Task: estimate the r²SCAN result for a Zn atom (bonded to 4 O; 3.35 Å from the defect) at interstitial H (charge +1; as a hydroxyl; nearest metals Ga at 2.4 Å, In at 2.6 Å, Zn at 2.9 Å, In at 3.1 Å and In at 3.2 Å) in a-InGaZnO (In:Ga:Zn = 5:1:6) (remark: not checked against measurements; a learned potential made the glass; without the cell's charged background, about 0.2 eV higher per unit of positive charge; with the core hole its sign may differ).
Answer: initial-state Zn 1s binding-energy shift (relative to its element's mean in the defect-free film) -0.10 eV and initial-state Zn 1s binding-energy shift (relative to the same atom without the defect) -0.20 eV

Q: What does r²SCAN give for a Zn atom (bonded to 4 O; 3.56 Å from the defect) at an O vacancy holding two H (charge 0; as two H on metals; the missing O was bonded to 1 Ga and 3 Zn; nearest metals Ga at 1.6 Å, Zn at 2.1 Å, Zn at 2.2 Å, Zn at 3.0 Å and Zn at 3.5 Å) in amorphous gallium-zinc oxide (1:5 Ga:Zn) (remark: not checked against measurements; a learned potential made the glass; includes a lasting rearrangement of the glass; with the core hole its sign may differ)?
A: The initial-state Zn 1s binding-energy shift (relative to its element's mean in the defect-free film) is 0.21 eV and the initial-state Zn 1s binding-energy shift (relative to the same atom without the defect) is 0.03 eV.

Q: What does r²SCAN give for a Zn atom (bonded to 4 O; 3.21 Å from the defect) at interstitial H (charge -1; as H on metal; nearest metals Zn at 1.7 Å, Zn at 1.7 Å, Zn at 2.9 Å, Zn at 3.1 Å and Zn at 3.2 Å) in amorphous indium-zinc oxide (1:5 In:Zn) (remark: not checked against measurements; a learned potential made the glass; usually not the lowest form at this charge; without the cell's charged background, about 0.2 eV higher per unit of positive charge; with the core hole its sign may differ)?
A: The initial-state Zn 1s binding-energy shift (relative to its element's mean in the defect-free film) is 0.01 eV and the initial-state Zn 1s binding-energy shift (relative to the same atom without the defect) is 0.07 eV.

Task: estimate the r²SCAN result for a Zn atom (bonded to 4 O; 3.78 Å from the defect) at an O vacancy holding one H (charge +1; as H on metal; the missing O was bonded to 2 Ga and 1 Zn; nearest metals Ga at 1.8 Å, Zn at 2.0 Å, Ga at 3.1 Å, Ga at 3.5 Å and Zn at 3.6 Å) in amorphous Ga-Zn oxide (Ga:Zn = 1:1) (remark: not checked against measurements; a learned potential made the glass; without the cell's charged background, about 0.2 eV higher per unit of positive charge; with the core hole its sign may differ).
Answer: initial-state Zn 1s binding-energy shift (relative to its element's mean in the defect-free film) 0.06 eV and initial-state Zn 1s binding-energy shift (relative to the same atom without the defect) 0.08 eV

Task: estimate the r²SCAN result for a Zn atom (bonded to 4 O; 3.94 Å from the defect) at interstitial H (charge -1; as H on metal; nearest metals Zn at 1.6 Å, Zn at 1.9 Å, In at 2.2 Å, Zn at 3.0 Å and Zn at 3.1 Å) in amorphous indium-zinc oxide (1:3 In:Zn) (remark: not checked against measurements; a learned potential made the glass; usually not the lowest form at this charge; without the cell's charged background, about 0.2 eV higher per unit of positive charge; with the core hole its sign may differ).
Answer: initial-state Zn 1s binding-energy shift (relative to its element's mean in the defect-free film) 0.00 eV and initial-state Zn 1s binding-energy shift (relative to the same atom without the defect) 0.03 eV